Simulation summary

r2SCAN+rVV10 predicts that the 121Sb Mössbauer spectrum of RbSb2Se4 (P-1) has a mean isomer shift δ with respect to InSb of -4.97 mm/s. r2SCAN meta-GGA predicts that TaW2 (Fmmm) has an imaginary part of the interband dielectric function at 0.5 eV of 51, an imaginary part of the interband dielectric function at 0.75 eV of 38, an imaginary part of the interband dielectric function at 1 eV of 28, an imaginary part of the interband dielectric function at 1.25 eV of 28, an imaginary part of the interband dielectric function at 1.5 eV of 28 and an imaginary part of the interband dielectric function at 2 eV of 22. r2SCAN+rVV10 gives IrV2S6 (P-1) an electron effective mass of 6.50 m₀. r2SCAN+U+rVV10 predicts that CsSrCrCl6 (P312) has a Cr atomic magnetic moment μ(Cr) of 2.75 Bohr magnetons. r2SCAN+rVV10 gives SmH2I (R-3m) a dNN(Sm–H) of 2.28 Å and a dNN(Sm–I) of 3.15 Å. r2SCAN meta-GGA gives Sc2Ru5AlB2 (P4/mbm) a B 2p electron count per atom (filled states) of 2.4 and a band center ε_2p − EF of occupied B states of -3.87 eV. r2SCAN+rVV10 gives K3AgS2 (R-3c) a K 3p electron count per atom (filled states) of 6.0, a mean energy of the filled potassium 3p states measured from the valence band edge of -13.09 eV, an Ag 4d electron count per atom (filled states) of 9.8, a mean energy of the filled silver 4d states measured from the valence band edge of -3.34 eV, a S 3p electron count per atom (filled states) of 5.3 and a mean energy of the filled sulfur 3p states measured from the valence band edge of -0.80 eV. r2SCAN meta-GGA gives B2 LuZn (Pm-3m) an imaginary part of the interband dielectric function at 0.5 eV of 4.2, an imaginary part of the interband dielectric function at 0.75 eV of 6.2, an imaginary part of the interband dielectric function at 1 eV of 9.9, an imaginary part of the interband dielectric function at 1.25 eV of 19, an imaginary part of the interband dielectric function at 1.5 eV of 19 and an imaginary part of the interband dielectric function at 2 eV of 18. r2SCAN meta-GGA predicts that Ca2MnGaS5 (Cmc2_1) has a ∂Eg/∂p of -56.3 meV/GPa, a calculated derivative of the band gap with respect to ln V of 2.81 eV, a calculated V(∂Eg^dir/∂V) of 2.76 eV, a logarithmic volume derivative of the magnetic moment of 0.23 and a bulk modulus B of 50.0 GPa. HSE06 hybrid DFT gives NaCrSnS4 (Pm) a calculated minimum direct band gap of 2.28 eV and a calculated E_gap with SO coupling of 1.92 eV. r2SCAN shifted to the HSE06 gap gives Y2GeTaN5 (Cmc2_1) a n(0) of 2.81, a high-frequency relative permittivity of 7.89, an index of refraction n for 589 nm light of 3.04, a birefringence in the long-wavelength limit of 0.256, a 589 nm birefringence of 0.246 and an E_onset (direct absorption, α = 1/μm) of 1.71 eV. r2SCAN+rVV10 predicts that Na2MgBr4 (Cmmm) has an electron effective mass of 0.34 m₀.